r²SCAN-D4//ωB97X-D3(BJ) gives gaseous Nb(NtBu)H2⁺ (triplet, rearranged, cation of: (tert-butylimido)dihydridoniobium) (remark: a ground state's spin is unsure) an electronic energy of the singlet state with respect to the triplet state of 0.06 eV.

PBE0-D3(BJ)/SMD//B3LYP-D4 gives the aqueous cleavage of the Si-O bond of SiF3-OPO(OH)2 (a cluster model of phosphosilicate glass) by water (helped by H3PO4) (plus 3 explicit H2O, etchant conc. 1 M, proceeding associatively) (remark: this method missed its lab check) a reactant-complex free energy at 25 °C, referenced to the free reactants of -9.0 kJ mol⁻¹, a Gibbs energy of activation Δ‡G for TS1 measured from the isolated reactants (formation of the Si-O bond, 25 °C) of -5.1 kJ mol⁻¹, a ΔG of the first intermediate (adduct) vs. separated reactants at 25 °C of -23.3 kJ mol⁻¹, a relative Gibbs energy of TS2 (hydrogen transfer, 25 °C, separated reactants as zero) of -11.8 kJ mol⁻¹, a relative Gibbs energy of the adduct INT2 (25 °C, separated reactants as zero) of -35.6 kJ mol⁻¹ and a Gibbs free energy of TS3 (Si-O bond cleavage) relative to the separated reactants at 25 °C of -14.0 kJ mol⁻¹.

r2SCAN meta-GGA predicts that an O atom (neighbours Ga at 1.83 Å (which has 4 O), Zn at 1.95 Å (4 O), Ga at 1.96 Å (3 O); 2.96 Å from the defect) at an O vacancy holding one H (charge -1; as H on metal; the missing O was bonded to 1 In and 2 Ga; nearest metals Ga at 1.5 Å, In at 1.6 Å, Ga at 2.3 Å, Ga at 3.3 Å and Zn at 3.6 Å) in amorphous In-Ga-Zn oxide (In:Ga:Zn = 1:4:1) (remark: not checked against measurements; a learned potential made the glass; metals trap two of the electrons, and in HSE06 such forms are almost never as stable as charge +1; without the cell's charged background, about 0.2 eV higher per unit of positive charge; with the core hole its sign may differ) has an initial-state O 1s core-level shift (CLS) from the mean O binding energy in the defect-free film of 0.41 eV and an initial-state oxygen 1s core-electron binding energy minus that of the same atom without the defect of -0.34 eV.

rev-vdW-DF2 gives C_ad on TaSi2(10-12) (Si termination) (C coverage 1.0 atoms/nm², lowest-energy site) a max. host atom displacement of 0.48 angstrom and a host strain energy E_strain of 1.04 eV.